Calculated properties

## Cs2AgBiBr6 (cesium silver bismuth bromide) [#123], +4.5% uniaxial strain along [100], other dimensions held
PBEsol results
energy relative to the unstrained cell: 9.593 meV/atom
uniaxial stress, positive in tension: 1.863 GPa

## BaSrTe2O6 [Pm], +2% biaxial strain in the (001) plane
SevenNet-l3i5+D3(BJ) (machine-learned potential) results
energy relative to the unstrained cell: 4.585 meV/atom
mean in-plane stress, positive in tension: 1.976 GPa

## cubic strontium titanate, +0.8% uniaxial strain along [111]
PET-OMAD-S (machine-learned potential) results
energy relative to the unstrained cell: 0.632 meV/atom
uniaxial stress, positive in tension: 2.147 GPa

## Cd4S3Se [#25], +0.8% biaxial strain in the (001) plane
PBEsol results
energy relative to the unstrained cell: 0.394 meV/atom
mean in-plane stress, positive in tension: 0.377 GPa

## InTlP2 [#160], +2% biaxial strain in the (11-20) plane
PBE results
energy relative to the unstrained cell: 7.077 meV/atom
mean in-plane stress, positive in tension: 2.028 GPa

## Pb2TiSnO6 [Pmm2], +1.12% shear strain between [100] and [001]
MACE-MPA-0 (machine-learned potential) results
energy relative to the unstrained cell: -1.020 meV/atom
shear stress: -0.445 GPa

## GaIn2N2As [#156], +1% uniaxial strain along [0001]
PBE results
energy relative to the unstrained cell: 0.776 meV/atom
uniaxial stress, positive in tension: 1.420 GPa

## ScCdInO4 [Imma], +3% uniaxial strain along [100]
PBE results
energy relative to the unstrained cell: 5.384 meV/atom
uniaxial stress, positive in tension: 4.221 GPa

## GaIn2Cu3Se6 [#115], +0.5% biaxial strain in the (001) plane
SevenNet-0 (machine-learned potential) results
energy relative to the unstrained cell: 0.203 meV/atom
mean in-plane stress, positive in tension: 0.268 GPa

## MoSe2 (molybdenum diselenide), nanosheet, +1% biaxial strain in its plane
Stillinger-Weber (force field) results
energy relative to the unstrained cell: 2.613 meV/atom
mean in-plane stress, positive in tension: 1.295 N/m

## CaF2 (calcium fluoride) [#26], +1.12% shear strain between [100] and [010]
revPBE results
energy relative to the unstrained cell: 0.010 meV/atom
shear stress: 0.031 GPa

## M'-lutetium tantalate, +1.5% uniaxial strain along [010]
SevenNet-l3i5 (machine-learned potential) results
energy relative to the unstrained cell: 0.807 meV/atom
uniaxial stress, positive in tension: 1.425 GPa

## wurtzite aluminum nitride, +1.5% biaxial strain in the (0001) plane
LDA results
energy relative to the unstrained cell: 6.451 meV/atom
mean in-plane stress, positive in tension: 6.620 GPa

## NiCu7 [#225], -1.6% biaxial strain in the (001) plane
EAM (force field) results
energy relative to the unstrained cell: 2.843 meV/atom
mean in-plane stress, positive in tension: -2.551 GPa

## ZrHf3C2N2 [#6], -0.5% uniaxial strain along [001]
MACE-MPA-0 (machine-learned potential) results
energy relative to the unstrained cell: 0.422 meV/atom
uniaxial stress, positive in tension: -2.231 GPa

## OsV6Ge [#200], +1.5% uniaxial strain along [110]
MACE-MPA-0 (machine-learned potential) results
energy relative to the unstrained cell: 2.102 meV/atom
uniaxial stress, positive in tension: 3.362 GPa

## Rh2CaO4 [#227], +4.5% uniaxial strain along [111]
PBE results
remark: doubtful
energy relative to the unstrained cell: 12.29 meV/atom

## Ba2Si (dibarium silicide) [#225], -0.75% biaxial strain in the (001) plane
rSCAN results
energy relative to the unstrained cell: 0.875 meV/atom
mean in-plane stress, positive in tension: -0.431 GPa

## GeSi9 [#82], -0.8% biaxial strain in the (001) plane
GFN1-xTB (tight binding) results
energy relative to the unstrained cell: 1.133 meV/atom
mean in-plane stress, positive in tension: -1.049 GPa

## Al4As3Sb [#8], +4.5% biaxial strain in the (010) plane
PBEsol results
energy relative to the unstrained cell: 39.88 meV/atom
mean in-plane stress, positive in tension: 5.572 GPa

## WPN3 [#38], +1% biaxial strain in the (010) plane
PBEsol results
energy relative to the unstrained cell: 3.550 meV/atom
mean in-plane stress, positive in tension: 4.406 GPa

## InTe [I4/mcm], +2% biaxial strain in the (001) plane
PBEsol results
energy relative to the unstrained cell: 3.532 meV/atom
mean in-plane stress, positive in tension: 0.893 GPa

## Sn2AgMg2 [#141], +2.25% biaxial strain in the (100) plane, other dimensions held
PBEsol results
remark: doubtful
energy relative to the unstrained cell: 8.616 meV/atom

## GeSi2N4 [#6], -2% uniaxial strain along [010]
PET-OMAD-S (machine-learned potential) results
energy relative to the unstrained cell: 6.029 meV/atom
uniaxial stress, positive in tension: -8.763 GPa

## Sn4Cu4PdAu3 [#38], -2.25% uniaxial strain along [100], other dimensions held
PBE results
remark: doubtful
energy relative to the unstrained cell: 4.996 meV/atom

## ZrTiN2 [R-3m], -1.2% uniaxial strain along [11-20]
PET-OMAD-S (machine-learned potential) results
energy relative to the unstrained cell: 1.369 meV/atom
uniaxial stress, positive in tension: -3.527 GPa

## MnSeTe [#14], -1.2% uniaxial strain along [001]
PET-OMat-S (machine-learned potential) results
energy relative to the unstrained cell: 1.501 meV/atom
uniaxial stress, positive in tension: -2.111 GPa

## Hg2Zn2S3Se [P3m1], +1.2% biaxial strain in the (11-20) plane
LDA results
energy relative to the unstrained cell: 1.761 meV/atom
mean in-plane stress, positive in tension: 1.100 GPa

## Mn2LiO3 [#15], +1% biaxial strain in the (100) plane
MACE-MPA-0 (machine-learned potential) results
remark: not the ground state
energy relative to the unstrained cell: 1.256 meV/atom
mean in-plane stress, positive in tension: 1.946 GPa

## AlGa2InP4 [#6], +2% uniaxial strain along [001], other dimensions held
GFN1-xTB (tight binding) results
energy relative to the unstrained cell: 3.358 meV/atom
uniaxial stress, positive in tension: 2.335 GPa

## Zn5Cu4Ni [#123], +0.8% biaxial strain in the (001) plane
PET-OMat-S (machine-learned potential) results
energy relative to the unstrained cell: 0.239 meV/atom
mean in-plane stress, positive in tension: 0.322 GPa

## rutile TiO2 [P42/mnm], +2.4% biaxial strain in the (100) plane
PET-OMAD-S (machine-learned potential) results
energy relative to the unstrained cell: 11.57 meV/atom
mean in-plane stress, positive in tension: 7.732 GPa